When Bi$_2$Al$_4$O$_9$(001) with a HfMo$_2$(110) overlayer is calculated with r2SCAN+rVV10, the minimum atom–atom distance between film and substrate is 2.02 angstrom and the dipole-induced potential shift at the interface is 0.819 eV.
We ran r2SCAN+rVV10 on P4132 Nb3Al2C(100) on Fm-3m NaI(100) and found that its minimum atom–atom distance between film and substrate is 2.46 angstrom and its dipole-induced potential shift at the interface is 1.22 eV.
When Rh$_2$P(100) with a HfTe$_3$(001) overlayer is calculated with r2SCAN+rVV10, the minimum atom–atom distance between film and substrate is 2.54 angstrom and the contact potential difference V$_{CPD}$ is 0.349 eV.
We ran r2SCAN+rVV10 on NaInSe$_2$(10$\bar{1}$4) with a TaS$_2$(0001) overlayer and found that its minimum atom–atom distance between film and substrate is 3.11 angstrom and its dipole-induced potential shift at the interface is 0.735 eV.